First-principles data

## zinc-blende SiGe (space group F-43m)
PET-MAD-S 1.6 (machine-learned potential) results
volume: 21.4 Å³ per atom

## orthorhombic ordered Sn$_{0.4}$Ge$_{0.3}$Si$_{0.3}$ (space group Imm2), under uniaxial strain of +0.75% in the [001] direction
PET-OMAD-S (machine-learned potential) results
volume: 26.4 Å³ per atom

## Ga2AlAs3 (space group P3m1)
GFN1-xTB (tight binding) results
volume: 23.2 Å³ per atom

## orthorhombic FeCdIn$_8$ (space group C222)
WC results
volume: 24.5 Å³ per atom

## monoclinic ordered Ge$_{0.375}$Si$_{0.625}$ (space group Pm)
optB86b-vdW results
volume: 21.2 Å³ per atom

## tetragonal VMoN$_2$ (space group P4/mmm), at 9 GPa
PBEsol results
volume: 9.0 Å³ per atom

## cubic Re$_3$SnC (space group Pm$\bar{3}$m)
PBEsol results
volume: 13.9 Å³ per atom

## tetragonal PdAuPb$_4$ (space group I422), -1.2% isotropic strain within the (001) plane
r²SCAN results
volume: 24.8 Å³ per atom